Computed values

(100) monoclinic Sn<sub>2</sub>ZnO<sub>3</sub> surface (space group C2/m), 8.9 Å film
functional: HSE06@PBE
calculated energy gap: 2.74 eV

rhombohedral CoIrNi<sub>2</sub>Si<sub>8</sub> (space group R-3m)
functional: GFN1-xTB (tight binding)
elastic stiffness constant C<sub>44</sub>: 15.99 GPa
ω<sub>max</sub>(Γ) of the simulation cell: 331.7 cm^-1
Poisson's ratio (Voigt–Reuss–Hill average): 0.435
longitudinal sound velocity v<sub>l</sub> (polycrystalline): 5.078 km/s
polycrystalline transverse sound velocity: 1.717 km/s
Debye temperature derived from elastic moduli: 236.0 K

(11-20) trigonal ordered Ga<sub>0.5</sub>Al<sub>0.5</sub>N surface (space group P3m1), 6.3 Å film
functional: PET-MAD-S 1.6 (machine-learned potential)
surface energy per unit area: 2.16 J m⁻²

rhombohedral ordered GaTe<sub>0.5</sub>Se<sub>0.5</sub> (space group R3m), 2D slab, 4 layers
functional: r²SCAN+D3(BJ)-ATM
remark: doubtful
ionization energy: 4.29 eV

TiPtSi<sub>2</sub>, (010)-oriented film, about 11 Å thick (on the ordered crystal's own axes), with Al for the outermost Si
functional: DFT-PBEsol
⟨d<sub>NN</sub>⟩: 2.498 Å
z<sub>max</sub> − z<sub>min</sub> of the atomic positions: 10.11 Å
minimum distance d<sub>min</sub> from a substitution site to any atom in the rest of the slab: 2.584 Å

Br$_{2}$Cs$_{2}$I$_{4}$LiSb (space group Pm, #6)
functional: r²SCAN+D3(BJ)
remark: doubtful: it includes the strain energy of another functional's geometry
ΔH<sub>mix</sub> relative to Cs<sub>2</sub>LiSbBr<sub>6</sub> (Amm2) and Cs<sub>2</sub>LiSbI<sub>6</sub> (Amm2): 1.039 meV atom⁻¹

tetragonal InAl<sub>2</sub>N<sub>2</sub>As (space group I-4m2), Fe atom occupying an In lattice site, 1 in 5
functional: DFT (r2SCAN)
N(E) within ~0.4 eV of E<sub>F</sub>: 0.205 states/eV per atom
spin polarisation of the electronic states near the Fermi level: -23.04 %
net magnetic moment of the simulation cell (spin only): 4.048 μ_B
largest on-site spin moment: 3.388 μ_B

monoclinic ordered Sn<sub>0.25</sub>Si<sub>0.75</sub>O<sub>2</sub> (space group C2/m)
functional: DFT (r2SCAN)
calculated energy gap: 4.29 eV

(11-20) rhombohedral Cd<sub>3</sub>Zn<sub>2</sub>S<sub>3</sub>Se<sub>2</sub> surface (space group R3m), 6.1 Å film
functional: DFT-PBE
remark: doubtful: it includes the strain energy of another functional's geometry
surface energy per unit area: 0.35 J m⁻²

(001) monoclinic AgCu surface (space group C2/m), 8.6 Å film
functional: DFT (r2SCAN)
workfunction: 4.41 eV

SrCu2Sb2 (space group P4/nmm), (100) surface, 9.2 Å film
functional: DFT (r2SCAN)
workfunction: 4.11 eV

triclinic HfTi<sub>6</sub>N<sub>7</sub> (space group P-1)
functional: DFT-PBE
lattice parameter a: 3.038 Å
unit-cell edge length b: 6.813 Å
c-axis lattice parameter: 7.449 Å

(0001) hexagonal Mg<sub>3</sub>Au surface (space group P6<sub>3</sub>/mmc), 17.0 Å film
functional: revPBE+D3(BJ)
remark: doubtful: it includes the strain energy of another functional's geometry
surface energy per unit area: 1.43 J m⁻²

Heusler Co<sub>2</sub>MnGa, Cd atom occupying a Ga lattice site, 1 in 8
functional: DFT-PBE
remark: doubtful
ΔE<sub>sub</sub>: 2.26 eV

(0001) rhombohedral HfNi<sub>3</sub> surface (space group R-3m), 19.0 Å film
functional: DFT-PBEsol
N(E) within ~0.2 eV of E<sub>F</sub>: 0.249 states/eV per atom

Sr5Ca3 (space group I4/mmm)
functional: SevenNet-l3i5 (machine-learned potential)
average volume per atom: 49.8 Å³ per atom

Ga2S3 (space group R-3)
functional: DFT (r2SCAN)
lattice parameter a: 6.113 Å
c-axis lattice parameter: 17.38 Å
density ρ: 4.175 g cm⁻³
⟨d<sub>NN</sub>⟩: 2.418 Å
separation of the closest pair of atoms: 2.407 Å
experiment: Ga2S3 (α, monoclinic, Cc): density = 3.74 g/cm³

tetragonal RhAl<sub>2</sub> (space group P4/mmm), neutral interstitial N atom, 24-atom cell
functional: DFT (LDA)
N(E) within ~0.4 eV of E<sub>F</sub>: 0.302 states/eV per atom

orthorhombic AuIn<sub>4</sub> (space group Ccce)
functional: DFT (r2SCAN)
N(E) within ~0.2 eV of E<sub>F</sub>: 0.376 states/eV per atom

Ge3Si5 (space group Pm), As substituting for Si (site 1 of 5), 1 in 20
functional: MACE-MPA-0 (machine-learned potential)
ΔE<sub>sub</sub>: 0.10 eV

(110) tetragonal AgO<sub>4</sub>I surface (space group I-42m), 11.1 Å film
functional: SevenNet-l3i5 (machine-learned potential)
surface energy per unit area: 0.03 J m⁻²

MgZnSe2 (space group R-3m)
functional: MACE-MPA-0 (machine-learned potential)
average volume per atom: 20.0 Å³ per atom

hexagonal TaSe<sub>2</sub> (space group P6<sub>3</sub>/mmc), 2D slab, 4 layers
functional: PBE+D3(BJ)
⟨d<sub>NN</sub>⟩: 2.597 Å
z<sub>max</sub> − z<sub>min</sub> of the atomic positions: 22.44 Å
mean interlayer d-spacing: 6.357 Å

(11-20) rhombohedral B<sub>2</sub>NP surface (space group R3m), 8.7 Å film
functional: LAK
EA: 4.29 eV

HfSe<sub>2</sub>, neutral Se vacancy in a sheet, 36-atom cell
functional: DFT (LDA)
largest on-site spin moment: 0.006 μ_B

Ti2VN3 (space group I4/mmm)
functional: vdW-DF-C09
N(E) within ~0.4 eV of E<sub>F</sub>: 0.551 states/eV per atom

(11-20) hexagonal CaCdGeP<sub>2</sub> surface (space group P6<sub>3</sub>mc), 4.0 Å film
functional: DFT (r2SCAN)
EA: 3.86 eV

CuIn2Te4 (space group I-4), Zn substituting for In (site 1 of 2), 1 in 10
functional: DFT-PBEsol
lattice parameter a: 5.979 Å
c-axis lattice parameter: 11.84 Å
average of the 4 shortest interatomic distances from the doping site: 2.623 Å
relative change in mean atomic volume: -1.586 %

bunsenite (NiO)
functional: optB86b-vdW
remark: not the ground state; doubtful
N(E) within ~0.2 eV of E<sub>F</sub>: 0.818 states/eV per atom
average Fermi velocity: 3.385 10⁵ m/s
largest on-site spin moment: 1.153 μ_B
experiment: ordered moment = 1.81 μB (for Ni, neutron diffraction)

monoclinic Pb<sub>2</sub>SnO<sub>3</sub> (space group P2<sub>1</sub>/m), neutral interstitial Cu atom, 24-atom cell
functional: DFT-PBE
remark: doubtful
net magnetic moment of the simulation cell (spin only): 0.000 μ_B
largest on-site spin moment: 0.000 μ_B

YAuSn (space group P63mc), neutral Sn vacancy, 36-atom cell, from the pure elements
functional: DFT (r2SCAN)
formation energy: 2.77 eV

BiInSe3 (space group R3m)
functional: DFT (LDA)
calculated E<sub>g</sub> (direct): 0.740 eV